{"compound": "Pt4AgZn5", "space_group": "P4/mmm", "system": "neutral Zn vacancy (site 2 of 3), 40-atom cell, from the pure elements", "method": "r2SCAN+SOC", "remark": "doubtful: it includes the strain energy of another functional's geometry", "energy of formation [eV]": 0.98}
{"compound": "FePt3Ni12 intermetallic", "space_group": "I4/mmm, No. 139", "system": "neutral Pt vacancy (VPt) (site 2 of 2), 32-atom supercell, referenced to the pure elements", "method": "GGA-PBEsol", "energy of formation [eV]": 1.98}
{"compound": "Sr2OsH6 (strontium osmium hydride)", "space_group": "Fm-3m, No. 225", "system": "neutral interstitial Os (Os_{i}), 72-atom supercell, referenced to the pure elements", "method": "BLYP", "remark": "doubtful: it includes the strain energy of another functional's geometry", "energy of formation [eV]": 4.25}
{"compound": "HfCuZn", "space_group": "P-6m2", "system": "neutral Zn-on-Cu antisite, 36-atom cell, from the pure elements", "method": "MACE-MPA-0 (machine-learned potential)", "energy of formation [eV]": -0.06}
{"compound": "ZrRu2Si2", "space_group": "I4/mmm", "system": "neutral Si vacancy, 25-atom cell, from the pure elements", "method": "HSE", "remark": "doubtful: it includes the strain energy of another functional's geometry", "energy of formation [eV]": 4.36}
{"compound": "Ga7P2As4Sb", "space_group": "Cm, No. 8", "system": "neutral P on the Ga site (PGa) (site 7 of 7), 42-atom supercell, referenced to the pure elements", "method": "rMS-RPBEl", "remark": "doubtful: it includes the strain energy of another functional's geometry", "energy of formation [eV]": 2.71}
{"compound": "HfZr2Rh2NiAl3", "space_group": "Cm, No. 8", "system": "neutral Hf on the Rh site (HfRh), 27-atom supercell, referenced to the pure elements", "method": "GGA-PBEsol", "energy of formation [eV]": 3.30}
{"compound": "In2PSb", "space_group": "Ima2, No. 46", "system": "neutral In vacancy (VIn) (next to 2 P and 2 Sb), 32-atom supercell, referenced to the pure elements", "method": "r²SCAN", "energy of formation [eV]": 2.84}
{"compound": "TaNbRu4Rh2 intermetallic", "space_group": "Pmm2, No. 25", "system": "neutral Ru vacancy (VRu) (site 4 of 4), 32-atom supercell, referenced to the pure elements", "method": "HSE", "remark": "doubtful: it includes the strain energy of another functional's geometry", "energy of formation [eV]": 2.49}
{"compound": "Co5NiSe8 (cobalt nickel selenide)", "space_group": "I-4m2, No. 119", "system": "neutral Co vacancy (VCo) (6-fold site), 28-atom supercell, referenced to the pure elements", "method": "LDA", "remark": "doubtful: it includes the strain energy of another functional's geometry", "energy of formation [eV]": 1.68}
{"compound": "RbTaP2O8", "space_group": "C2/m", "system": "neutral P vacancy, 36-atom cell, from the pure elements", "method": "SevenNet-l3i5 (machine-learned potential)", "energy of formation [eV]": 10.94}
{"compound": "NaCdSb (sodium cadmium antimonide)", "space_group": "P4/nmm, No. 129", "system": "neutral Cd vacancy (VCd), 24-atom supercell, referenced to the pure elements", "method": "PBEsol+D3(BJ)", "remark": "doubtful", "energy of formation [eV]": 0.91}
{"compound": "B6N5P", "space_group": "Pmm2, No. 25", "system": "neutral B vacancy (VB) (site 2 of 4), 48-atom supercell, referenced to the pure elements", "method": "vdW-DF3-opt2", "remark": "doubtful: it includes the strain energy of another functional's geometry", "energy of formation [eV]": 5.09}
{"compound": "V11W2 intermetallic", "space_group": "R-3m, No. 166", "system": "neutral W vacancy (Vac_{W}), supercell size: 52 atoms, chemical potential limit: W-rich", "method": "GGA-PBEsol", "energy of formation [eV]": 5.77}
{"compound": "Sc5CuZn4 intermetallic", "space_group": "P4/mmm, No. 123", "system": "neutral Cu on the Sc site (CuSc) (site 3 of 3), 40-atom supercell, referenced to the pure elements", "method": "r2SCAN+rVV10", "energy of formation [eV]": 1.17}
{"compound": "InSbSTe2", "space_group": "P1, No. 1", "system": "neutral In vacancy (VIn) (site 2 of 2), 30-atom supercell, referenced to the pure elements", "method": "LDA", "remark": "doubtful: it includes the strain energy of another functional's geometry", "energy of formation [eV]": 2.21}
{"compound": "Cd2HgZnS4 (cadmium mercury zinc sulfide)", "space_group": "P-4m2, No. 115", "system": "neutral Zn vacancy (VZn), 32-atom supercell, referenced to the pure elements", "method": "r²SCAN", "energy of formation [eV]": 4.44}
{"compound": "Cr3Co intermetallic", "space_group": "Pm-3n, No. 223", "system": "neutral Cr vacancy (VCr), supercell size: 32 atoms, chemical potential limit: Cr-rich", "method": "MACE-MPA-0 (machine-learned potential)", "energy of formation [eV]": 2.18}
{"compound": "Y2SiSe", "space_group": "P4/mmm", "system": "neutral Y vacancy (next to 2 Se and 4 Si), 32-atom cell, from the pure elements", "method": "HSE", "remark": "doubtful: it includes the strain energy of another functional's geometry", "energy of formation [eV]": 5.53}
{"compound": "Mg14MnGa intermetallic", "space_group": "P-6m2, No. 187", "system": "neutral Mn on the Mg site (MnMg) (next to 2 Ga and 10 Mg), 48-atom supercell, referenced to the pure elements", "method": "MACE-MPA-0 (machine-learned potential)", "energy of formation [eV]": 0.64}
{"compound": "Sr2PtH4 (strontium platinum hydride)", "space_group": "I4/mmm, No. 139", "system": "neutral H vacancy (VH) (12-fold site), 35-atom supercell, referenced to the pure elements", "method": "r2SCAN+rVV10", "energy of formation [eV]": 0.46}
{"compound": "Y10In3Te3 (yttrium indium telluride)", "space_group": "P-62m, No. 189", "system": "neutral In on the Te site (InTe), 32-atom supercell, referenced to the pure elements", "method": "HSE", "remark": "doubtful: it includes the strain energy of another functional's geometry", "energy of formation [eV]": 1.38}
{"compound": "Mg2Sc2Au2AgZn", "space_group": "P-4m2", "system": "neutral Au-on-Zn antisite, 32-atom cell, from the pure elements", "method": "r2SCAN+D3(BJ)", "energy of formation [eV]": -0.85}
{"compound": "GeS", "system": "neutral Ge vacancy (VGe) in a sheet, supercell size: 32 atoms, chemical potential limit: Ge-rich", "method": "r²SCAN", "energy of formation [eV]": 2.02}
{"compound": "Pt5Cu3 intermetallic", "space_group": "R-3m, No. 166", "system": "neutral Cu vacancy (VCu), supercell size: 32 atoms, chemical potential limit: Cu-rich", "method": "PET-MAD-S 1.6 (machine-learned potential)", "energy of formation [eV]": 1.17}
{"compound": "TiSn3S6Se2", "space_group": "P-3m1, No. 164", "system": "neutral S vacancy (VS) (site 1 of 3), 36-atom supercell, referenced to the pure elements", "method": "optB88-vdW", "remark": "doubtful: it includes the strain energy of another functional's geometry", "energy of formation [eV]": 1.28}
{"compound": "HfTeSe4", "space_group": "C2/m", "system": "neutral Se vacancy (next to 2 Hf and 1 Te), 36-atom cell, from the pure elements", "method": "rVV10", "energy of formation [eV]": 1.54}
{"compound": "Ir3Rh5", "space_group": "Pmm2", "system": "neutral Ir vacancy (site 1 of 2), 32-atom cell, Rh-rich", "method": "BLYP", "remark": "doubtful: it includes the strain energy of another functional's geometry", "energy of formation [eV]": 0.74}
{"compound": "PdAuSnBi intermetallic", "space_group": "P3m1, No. 156", "system": "neutral Au on the Pd site (AuPd), 36-atom supercell, referenced to the pure elements", "method": "GGA-PBEsol", "energy of formation [eV]": 0.65}
{"compound": "La2ZnGa2 intermetallic", "space_group": "C2/m, No. 12", "system": "neutral Ga vacancy (VGa) (9-fold site), 30-atom supercell, referenced to the pure elements", "method": "PET-OMAD-S (machine-learned potential)", "energy of formation [eV]": 1.43}
{"compound": "CuN3C3H4Cl", "space_group": "P-1", "system": "neutral C interstitial, 24-atom cell, from the pure elements", "method": "LDA", "remark": "doubtful: it includes the strain energy of another functional's geometry", "energy of formation [eV]": 3.83}
{"compound": "CsAgPSe3", "space_group": "P21/c", "system": "neutral Li interstitial, 24-atom cell, from the pure elements", "method": "rev-vdW-DF2", "remark": "doubtful: it includes the strain energy of another functional's geometry", "energy of formation [eV]": -0.55}